Y2Ni4GeAs3 in #115
functional: SevenNet-0 (machine-learned potential)
enthalpy of formation: -0.81 eV atom⁻¹

SrIr5Zn7 in #5
functional: r²SCAN
density of states N(E) averaged over approximately EF ± 0.4 eV: 0.528 states/eV per atom

CaNiSb2 in #129, (100)-oriented surface, t_film = 10.8 Å
functional: PBEsol
calculated E_gap: 0.00 eV

Ta6VRu in #139, W-on-vanadium substitution, 1 out of 4
functional: PET-OMat-S (machine-learned potential)
ΔE_sub: -0.14 eV

Mg3Hg2ZnTe6 in P3m1, Ga substituting for Mg (site 3 of 3), 1 in 9
functional: HSE06
remark: doubtful: the k-mesh, or the interpolation on it, may be too coarse
calculated max. energy gap near EF: 0.637 eV

Ba4LaRu3O12 in #166, Ir-on-Ru substitution (site 1 of 2), 1 out of 6
functional: r2SCAN+rVV10
remark: not the ground state; doubtful: it includes the strain energy of another functional's geometry
ΔE_sub: 0.79 eV

ZrAuGa in P63mc
functional: r²SCAN
enthalpy of formation: -0.69 eV atom⁻¹

Mg2FeTaO6 in #146, Mn-on-Fe substitution, 1 out of 4
functional: HSE06
remark: not the ground state; doubtful: the cell isn't fully relaxed
calculated max. energy gap near EF: 2.454 eV
calculated electronic gap between occupied and empty levels: 2.454 eV
cell spin magnetic moment: 19 μB
highest spin magnetic moment among all atomic sites: 4.127 μB

InSb2Te4 in #166, freestanding sheet, 1 ML
functional: rev-vdW-DF2
work function: 4.85 eV

Gd2ZnO4 in #12, Li-on-Zn substitution, 1 out of 4
functional: PBEsol
ΔE_sub: 0.34 eV

Ga2Si2O7 in P21/c
functional: SevenNet-l3i5 (machine-learned potential)
remark: without LO-TO splitting
highest optical phonon frequency at Γ: 1150 cm^-1

RbAuCdS2 in #54, (001)-oriented surface, t_film = 10.4 Å
functional: r2SCAN+D4+SOC
remark: doubtful: it includes the strain energy of another functional's geometry
surface energy per unit area: 0.65 J/m²

sanmartinite (zinc tungstate)
functional: r²SCAN
effective mass of electrons: 1.42 m_e

TiAgF6 in #2, neutral Cu interstitial, 32-atom supercell, referenced to the pure elements
functional: SevenNet-0 (machine-learned potential)
E_f: -2.52 eV

CuHgSeBr in Pmma, Sb substituting for Hg (site 2 of 2), 1 in 8
functional: r²SCAN
cell spin magnetic moment: 0.965 μB
highest spin magnetic moment among all atomic sites: 0.194 μB

VPd6Cu5 in Cmmm, (010) surface, 17.5 Å film
functional: HSE06
density of states N(E) averaged over approximately EF ± 0.2 eV: 0.359 states/eV per atom